First-principles data

compound	system	theory	remark	result
O2* → 2 O* over MeCp-covered Rh(111) at a MeCp density of 1.9 nm⁻²	1.57 nm² surface supercell	rev-vdW-DF2	this method missed its lab check on clean surfaces' barriers	activation energy from the adsorbed reactant 0.06 eV; E_a,rev (from separately adsorbed products) 2.58 eV
reaction AlH(N(CH3)2)* → AlH* + N(CH3)2* on Al/Cu-terminated η2-CuAl(001) (axes b < c < a)	-	r²SCAN+rVV10//rev-vdW-DF2	the same calculation in rev-vdW-DF2 missed its lab check	activation energy from the adsorbed reactant 1.14 eV
reaction Ru(CH2CHCHCH2)(PhEt)* → Ru(CH2CHCHCH)(PhEt)* + H* on Ru(0001) precovered with 7.5 H per nm²	1.59 nm² cell, PhEt: ethylbenzene	optB88-vdW//rev-vdW-DF2	the same calculation in rev-vdW-DF2 missed its lab check on clean surfaces' barriers; a bond is so stretched that an adsorbate may be little more than its pieces; the barrier may be far too high, as the path may not begin at the reactant's lowest pose	activation energy from the adsorbed reactant 0.84 eV
dissociation of adsorbed CCHCHCC into adsorbed CHCHC and C2 on the Al-terminated (110) surface of D0₂₃ ZrAl3	-	r²SCAN+rVV10//rev-vdW-DF2	the same calculation in rev-vdW-DF2 missed its lab check	activation energy from the adsorbed reactant 1.63 eV
scission of Ti(CH3)Cl3* into TiCl3* and CH3* on Si-terminated TiSi2 (111) in the C54 structure, precovered with 17.6 H atoms per nm²	1.36 nm² surface supercell	RPBE//rev-vdW-DF2	the surface itself rearranges; the layer rearranges into a higher form than its reference, and a lower one may exist; it may split as it lands; the layer has a lower arrangement that the search missed; the barrier may be far too high, as the path may not begin at the reactant's lowest pose; the search may have missed a lower arrangement of the layer; may include a further rebuilding of the surface; only an estimate, as no saddle converged; the reactant is unbound in this method, so this means little	activation energy from the adsorbed reactant 0.56 eV
reaction Al(Me-amd)Cl* → AlCl* + Me-amd* on Al-terminated NiAl(100)	Me-amd: N,N'-dimethylacetamidinate	RPBE//rev-vdW-DF2	-	activation energy from the adsorbed reactant 0.47 eV
decomposition of SiH3CH3* to SiH2CH3* + H* over silicon-terminated tetragonal MoSi2(112) with preadsorbed oxygen (12.1 atoms/nm²)	1.24 nm² surface supercell	r²SCAN+rVV10//rev-vdW-DF2	the same calculation in rev-vdW-DF2 missed its lab check on clean surfaces' barriers; the surface itself rearranges; the layer has a lower arrangement that the search missed; may include a further rebuilding of the surface	activation energy from the adsorbed reactant 1.55 eV; E_a,rev (from separately adsorbed products) 1.69 eV
the reaction Ti(CH2)(CH3)* → Ti(CH3)* + CH2* on Si/Ti-terminated Ti5Si3(0001)	-	RPBE//rev-vdW-DF2	the program warned about an electronic state	activation energy from the adsorbed reactant 0.11 eV
*BHF → *BF + *H over Ir(100)	-	optB88-vdW//rev-vdW-DF2	the same calculation in rev-vdW-DF2 missed its lab check; the saddle is mainly another motion than the bond's breaking	activation energy from the adsorbed reactant 0.01 eV
elementary step AlH(CH3)* + * → AlH* + CH3* on Al-terminated Ni2Al3(10-11)	-	RPBE//rev-vdW-DF2	-	activation energy from the adsorbed reactant 0.74 eV
surface dissociation step COH* + * → CO* + H* on Al/Ru-terminated RuAl(110)	-	optB88-vdW//rev-vdW-DF2	the same calculation in rev-vdW-DF2 missed its lab check	activation energy from the adsorbed reactant 0.89 eV
CH3CH2OH* → CH3CH2O* + H* over Mo(110) carrying 1.1 PhMe/nm²	1.75 nm² surface supercell	RPBE//rev-vdW-DF2	-	activation energy from the adsorbed reactant 0.33 eV; E_a,rev (from separately adsorbed products) 1.67 eV
reaction NiCp(NO)* → Ni(cyclo[CCHCHCHCH])(NO)* + H* on Ni/Si-terminated NiSi(111) precovered with 7.8 Ni per nm²	1.16 nm² surface supercell	r²SCAN+rVV10//rev-vdW-DF2	the same calculation in rev-vdW-DF2 missed its lab check on clean surfaces' barriers	activation energy from the adsorbed reactant 0.76 eV; transition-state energy referenced to the vapour-phase reactant -3.07 eV
reaction CoH(PF3)4* → Co(PF3)4* + H* on Si-terminated CoSi2(111) precovered with 8.1 H per nm²	1.49 nm² surface supercell	rev-vdW-DF2	this method missed its lab check on clean surfaces' barriers; the layer has a lower arrangement that the search missed	activation energy from the adsorbed reactant 0.32 eV; transition-state energy referenced to the vapour-phase reactant -0.42 eV; change in transition-state energy from the clean surface, with both energies relative to the gas -0.75 eV
reaction Hf(CH3O)(MeCp)2* → Hf(MeCp)2* + CH3O* on Hf/N-terminated HfN(100)	-	r²SCAN+rVV10//rev-vdW-DF2	the same calculation in rev-vdW-DF2 missed its lab check	activation energy from the adsorbed reactant 1.10 eV
reaction H2* → 2 H* on Si-terminated MnP-type RhSi(011) (axes b < a < c) precovered with 12.6 Si per nm²	1.58 nm² surface supercell	r²SCAN+rVV10//rev-vdW-DF2	the same calculation in rev-vdW-DF2 missed its lab check on clean surfaces' barriers; the search may have missed a lower arrangement of the layer	activation energy from the adsorbed reactant 0.63 eV; E_a,rev (from separately adsorbed products) 1.51 eV; transition-state energy referenced to the vapour-phase reactant 0.56 eV; change in transition-state energy from the clean surface, with both energies relative to the gas 0.47 eV